formula  space group  case  theory  shear stress based on instantaneous area at a shear strain γ of 21% [GPa]  shear stress based on instantaneous area at a shear strain γ of 24.5% [GPa]  shear stress based on instantaneous area at a shear strain γ of 28% [GPa]  shear stress based on instantaneous area at a shear strain γ of 31.5% [GPa]  shear stress based on instantaneous area at a shear strain γ of 35% [GPa]
Si  No. 227  ordered alloy formed by replacing 1 out of every 8 Si atoms with Sn, neutral Si7Sn cell of symmetry P-43m, in shear on (111) along [11-2], other stresses relaxed  r²SCAN  6.76  7.09  7.32  7.39  7.15